We ran transition-state theory on rev-vdW-DF2//r²SCAN+rVV10 (no better than guessing on published processes) on the initial uptake of tetraisopropoxohafnium after the inhibitor butanethiol (100 Pa; a full layer wherever it stays) on bare Cu(111) as against amorphous SiO2 with 4.1 × 10¹⁴ OH/cm² (precursor partial pressure 10 Pa) (remark: this method missed its lab check on sticking probabilities; first steps on ideal surfaces, not a film's selectivity; one patch of a glass that a learned potential made; the limits are for a further step that takes 1 s or no time; the slab has a lower form; this approach missed its lab check on selectivity; uptake on Cu(111) is rough) and found that its lower limit of log10 r_uptake(Cu(111)) − log10 r_uptake(SiO2) at 150 °C is -43.8, its lower limit of log10 r_uptake(Cu(111)) − log10 r_uptake(SiO2) at 250 °C is -37.0, its upper limit of log10 of the uptake rate on Cu(111) over that on SiO2 at 150 °C is -33.2 and its upper limit of log10 of the uptake rate on Cu(111) over that on SiO2 at 250 °C is -28.4.